* quadruple perovskite Mn4Cu3PrO12 (Im-3): r²SCAN+U free-carrier plasma energy without interband screening 2.05 eV, solar energy absorption of an opaque layer 75 %, light transmittance τ_v of a 10 nm layer 69 %, average interband ε₂ between 800 and 2500 nm 2.2
* Ni2La3Ge7 (Cmmm): DFT-r2SCAN free-carrier plasma energy without interband screening 3.40 eV, minimum unscreened plasma energy over polarizations 2.27 eV, energy of the lowest-lying plasmon 14.93 eV, quasi-static Q_LSPR (−ε_1/ε_2) at 633 nm 0.22, solar energy absorption of an opaque layer 39 %, light transmittance τ_v of a 10 nm layer 24 %
* SnNi2LaSb (P4/nmm): DFT-r2SCAN free-carrier plasma energy without interband screening 4.38 eV, minimum unscreened plasma energy over polarizations 3.93 eV, energy of the lowest-lying plasmon 14.61 eV, solar energy absorption of an opaque layer 48 %, light transmittance τ_v of a 10 nm layer 34 %, spectral width of the hyperbolic regime 0.00 eV
* Sr2PtZn3Sn4 (P-4m2): DFT-r2SCAN free-carrier plasma energy without interband screening 4.91 eV, minimum unscreened plasma energy over polarizations 3.21 eV, energy of the lowest-lying plasmon 12.16 eV, solar energy absorption of an opaque layer 37 %, light transmittance τ_v of a 10 nm layer 24 %, spectral width of the hyperbolic regime 0.00 eV
* Mn7GeN2 (P4/mmm): DFT-r2SCAN free-carrier plasma energy without interband screening 3.41 eV, minimum unscreened plasma energy over polarizations 3.32 eV, energy of the lowest-lying plasmon 14.98 eV, solar energy absorption of an opaque layer 48 %, light transmittance τ_v of a 10 nm layer 29 %, spectral width of the hyperbolic regime 0.00 eV
* Ga4CoY (Cmcm): DFT-r2SCAN free-carrier plasma energy without interband screening 4.49 eV, minimum unscreened plasma energy over polarizations 2.99 eV, energy of the lowest-lying plasmon 14.61 eV, solar energy absorption of an opaque layer 38 %, light transmittance τ_v of a 10 nm layer 17 %, spectral width of the hyperbolic regime 0.00 eV
* ZnRh2Ti (Fm-3m): DFT-r2SCAN free-carrier plasma energy without interband screening 2.45 eV, energy of the lowest-lying plasmon 12.91 eV, solar energy absorption of an opaque layer 44 %, light transmittance τ_v of a 10 nm layer 28 %, average interband ε₂ between 800 and 2500 nm 45
* Al3Ag2Ba (C2/m): DFT-r2SCAN free-carrier plasma energy without interband screening 3.99 eV, minimum unscreened plasma energy over polarizations 2.31 eV, energy of the lowest-lying plasmon 10.63 eV, quasi-static Q_LSPR (−ε_1/ε_2) at 633 nm 0.56, solar energy absorption of an opaque layer 34 %, light transmittance τ_v of a 10 nm layer 25 %